Computed values

When As2Ga5N3 [C2, monoclinic] is calculated with HSE06+BSE, the median energy of the optical transitions is 5.031 eV.
When Ca2Ga2O5 [Ima2, orthorhombic] (+1.2% uniaxial deformation along [010]) is calculated with DFT-r2SCAN, the median energy of the optical transitions is 9.618 eV, the energy relative to the unstrained cell is 0.901 meV/atom and the uniaxial stress, positive in tension is 2.140 GPa.
We ran DFT-r2SCAN on Cu3LiTe4Zr [P-43m, cubic] (applied [001]–[110] shear of +3.6%) and found that its median energy of the optical transitions is 4.165 eV, its energy relative to the unstrained cell is 1.785 meV/atom and its shear stress is 0.629 GPa.
We ran GW (G0W0@HSE06) on LaSeO [Cmce] and found that its median energy of the optical transitions is 7.436 eV.
We ran DFT-r2SCAN on Y3GaO6 [Cmc21] (at 5 GPa) and found that its median energy of the optical transitions is 9.939 eV.
We ran AK13 on Cl6Fr2KSc [Fm-3m, cubic] (lattice fixed to that of Fr2KAlCl6) and found that its median energy of the optical transitions is 13.21 eV.
When AgNbO3 [C2/m, monoclinic] is calculated with DFT-r2SCAN, the median energy of the optical transitions is 6.743 eV.
When F3In2P3Sc2 [C2, monoclinic] is calculated with DFT-PBEsol, the median energy of the optical transitions is 2.941 eV.
We ran TASK on chalcopyrite AgGaS2 [I-42d] and found that its median energy of the optical transitions is 7.225 eV.
When Bi2Ge2S7 [C2/m] is calculated with DFT-r2SCAN, the median energy of the optical transitions is 3.632 eV.
When delafossite AgAlO2 [R-3m, rhombohedral] (+1.5% uniaxial deformation along [11-20]) is calculated with SCAN, the median energy of the optical transitions is 5.295 eV, the energy relative to the unstrained cell is 2.076 meV/atom and the uniaxial stress, positive in tension is 4.225 GPa.
When N [Immm, orthorhombic] (P = 1.5 GPa) is calculated with rev-vdW-DF2, the median energy of the optical transitions is 10.49 eV.
We ran DFT-r2SCAN on CdNa2Se4Si [I-42m, tetragonal] and found that its median energy of the optical transitions is 6.133 eV.
When CuS2Y [P-4m2, tetragonal] is calculated with LAK, the median energy of the optical transitions is 5.506 eV.
We ran TASK on MgO3Si post-perovskite [Cmcm, orthorhombic] and found that its median energy of the optical transitions is 16.48 eV.
We ran BEEF-vdW on AlAsNSb [P3m1, trigonal] and found that its median energy of the optical transitions is 2.028 eV.
We ran rev-vdW-DF2 on Hf2TiS6 [R-3] (at 2 GPa) and found that its median energy of the optical transitions is 2.499 eV.
We ran DFT-PBEsol on Ag2HgS4Si [Pmn21, orthorhombic] (-4.5% (001) biaxial strain) and found that its median energy of the optical transitions is 4.673 eV, its energy relative to the unstrained cell is 23.16 meV/atom and its mean in-plane stress, positive in tension is -3.430 GPa.
When YAlO2S [P4mm] (-3.6% biaxial strain in the (001) plane) is calculated with LAK, the median energy of the optical transitions is 8.946 eV.
We ran DFT-r2SCAN on Au2GeSrTe4 [I222, orthorhombic] (remark: doubtful: it relaxed to a cell whose proportions differ from the given one's by over 8%) and found that its median energy of the optical transitions is 3.808 eV.
We ran DFT-r2SCAN on BaZrO3 [I4/mcm] and found that its median energy of the optical transitions is 8.876 eV.
When Fr4AgBr3 [Cmmm] is calculated with TASK, the median energy of the optical transitions is 10.84 eV.
When orthorhombic perovskite CdO3Ti [Pnma, orthorhombic] (under uniaxial strain of +1.6% in the [001] direction, other dimensions fixed) is calculated with DFT-r2SCAN, the median energy of the optical transitions is 5.412 eV, the energy relative to the unstrained cell is 2.733 meV/atom and the uniaxial stress, positive in tension is 5.341 GPa.
We ran DFT-r2SCAN on cinnabar-type CdTe (applied [11-20]–[0001] shear of +1.2%) and found that its median energy of the optical transitions is 3.680 eV, its energy relative to the unstrained cell is 0.270 meV/atom and its shear stress is 0.232 GPa.
We ran rSCAN on CaSn2Te3 [P-3m1] and found that its median energy of the optical transitions is 2.707 eV.
We ran mBJ on Bi4Co3IrTi4 [P-43m, cubic] and found that its median energy of the optical transitions is 2.621 eV.
We ran DFT-PBEsol on Hf2N2Se [Immm] and found that its median energy of the optical transitions is 4.779 eV, its energy relative to the P63/mmc structure is 70.36 meV/atom, its hole mass (harmonic mean over directions) is 0.279 m_e, its shear modulus (Hill average) is 63.26 GPa and its Young's modulus (Hill average) is 164.5 GPa.
When HfS3Se5Sn3 [P3m1, trigonal] (+2% (0001) biaxial strain) is calculated with rev-vdW-DF2, the median energy of the optical transitions is 3.573 eV, the energy relative to the unstrained cell is 7.434 meV/atom and the mean in-plane stress, positive in tension is 2.361 GPa.
When ordered In0.25Al0.75Sb0.625As0.375 [P3m1, trigonal] (-1.5% (0001) biaxial strain) is calculated with DFT-r2SCAN, the median energy of the optical transitions is 4.078 eV, the energy relative to the unstrained cell is 5.255 meV/atom and the mean in-plane stress, positive in tension is -2.022 GPa.
We ran HSE06+BSE on YLiO2 [P63/mmc] and found that its median energy of the optical transitions is 7.446 eV.
When Ag3PO4 [P-43n] (+2.25% biaxial strain in the (001) plane, other dimensions held) is calculated with DFT-r2SCAN, the median energy of the optical transitions is 7.988 eV, the energy relative to the unstrained cell is 7.150 meV/atom and the mean in-plane stress, positive in tension is 3.943 GPa.
We ran rev-vdW-DF2 on O2S [Aea2, orthorhombic] (+0.8% uniaxial deformation along [100]) and found that its median energy of the optical transitions is 8.476 eV, its energy relative to the unstrained cell is -0.024 meV/atom and its uniaxial stress, positive in tension is 0.110 GPa.